Task: estimate the r²SCAN+SOC result for the (11-20) surface of Ti2GaC (R3m) (6.1 Å film) (remark: doubtful: it includes the strain energy of another functional's geometry).
Answer: surface formation energy 2.37 J/m²

Q: What does r2SCAN meta-GGA give for the (010) surface of Cs2In2As2O (C2/m) (8.7 Å film)?
A: The surface formation energy is 0.49 J/m².

Q: What does HSE12s give for the (100) surface plane of TaMo intermetallic (P4/nmm, tetragonal) (9.6 Å film) (remark: doubtful: it includes the strain energy of another functional's geometry)?
A: The surface formation energy is 3.62 J/m².

Q: What does HSE06 hybrid DFT give for the (010) surface plane of LuNi intermetallic (Pnma, orthorhombic) (6.0 Å film) (remark: doubtful: it includes the strain energy of another functional's geometry)?
A: The surface formation energy is 1.39 J/m².

Q: What does DFT (PBEsol) give for the (100) surface plane of niobium tungsten boride NbWB (Cmcm, orthorhombic) (6.5 Å film)?
A: The surface formation energy is 4.16 J/m².

Q: What does DFT-LDA give for the (001) surface plane of K2NiF4-type K2CoF4 (I4/mmm, tetragonal) (19.6 Å film)?
A: The surface formation energy is 0.34 J/m².

Q: What does r²SCAN+rVV10 give for the (110) surface plane of Zr4FeGa intermetallic (P4/mcc, tetragonal) (13.7 Å film)?
A: The surface formation energy is 1.79 J/m².

Q: What does MACE-MPA-0+D3(BJ) (machine-learned potential) give for the (010) surface plane of sodium zirconium selenide Na2ZrSe3 (C2/m, monoclinic) (6.0 Å film)?
A: The surface formation energy is 0.95 J/m².

Task: estimate the r²SCAN+SOC result for the (101) surface of Pt3Cu4 (I4/mmm) (8.2 Å film) (remark: doubtful: it includes the strain energy of another functional's geometry).
Answer: surface formation energy 2.01 J/m²

Q: What does EAM (force field) give for the (11-20) surface plane of Ta7Mo intermetallic (R-3m, rhombohedral) (4.6 Å film)?
A: The surface formation energy is 2.01 J/m².

Q: What does r2SCAN meta-GGA give for the (101) surface of CuAl2Se4 (I-42m) (4.8 Å film)?
A: The surface formation energy is 0.51 J/m².

Task: estimate the vdW-DF3-opt2 result for the (101) surface plane of Pt4Ag intermetallic (I4/m, tetragonal) (9.9 Å film) (remark: doubtful: it includes the strain energy of another functional's geometry).
Answer: surface formation energy 2.22 J/m²

Task: estimate the DFT-LDA result for the (100) surface plane of La3Cu2Zn7 intermetallic (C2/m, monoclinic) (13.2 Å film) (remark: doubtful: it includes the strain energy of another functional's geometry).
Answer: surface formation energy 1.11 J/m²

Task: estimate the HSE06 hybrid DFT result for the (010) surface plane of IrPTe (Pmn2_1, orthorhombic) (9.8 Å film) (remark: doubtful: it includes the strain energy of another functional's geometry).
Answer: surface formation energy 1.40 J/m²

Task: estimate the r²SCAN+D3(BJ)-ATM+SOC result for the (110) surface of Ba2CdAsBi (Cmc21) (13.7 Å film) (remark: doubtful: it includes the strain energy of another functional's geometry).
Answer: surface formation energy 0.73 J/m²

Q: What does r2SCAN meta-GGA give for the (001) surface plane of β-BiFeO3 (5.4 Å film) (remark: not the ground state)?
A: The surface formation energy is 0.40 J/m².

Q: What does N12 give for the (11-20) surface of InAl3Sb4 (R3m) (8.8 Å film) (remark: doubtful: it includes the strain energy of another functional's geometry)?
A: The surface formation energy is 0.47 J/m².

Q: What does DFT-LDA give for the (100) surface of Cd3Zn2S5 (Imm2) (7.9 Å film) (remark: doubtful: it includes the strain energy of another functional's geometry)?
A: The surface formation energy is 0.61 J/m².

Task: estimate the PET-MAD-S 1.6+D3(BJ) (machine-learned potential) result for the (11-20) surface plane of MgCdSTe (R3m, rhombohedral) (10.8 Å film).
Answer: surface formation energy 0.43 J/m²

Q: What does r2SCAN meta-GGA give for the (111) surface plane of scandium tin nitride Sc6Sn2N (Fm-3m, cubic) (20.5 Å film)?
A: The surface formation energy is 1.18 J/m².

Task: estimate the PET-MAD-S 1.6 (machine-learned potential) result for the (001) surface plane of tungsten aluminum selenide W4AlSe8 (F-43m, cubic) (15.2 Å film).
Answer: surface formation energy 0.46 J/m²

Task: estimate the DFT (PBEsol) result for the (11-20) surface plane of magnesium zinc phosphide MgZn2P2 (P-3m1, trigonal) (5.9 Å film).
Answer: surface formation energy 0.94 J/m²

Q: What does MACE-MPA-0 (machine-learned potential) give for the (100) surface plane of La2NTe (P4/nmm, tetragonal) (9.4 Å film)?
A: The surface formation energy is 0.42 J/m².

Q: What does EAM (force field) give for the (010) surface of Co5Pt6Cu (Cmmm) (17.1 Å film)?
A: The surface formation energy is 2.59 J/m².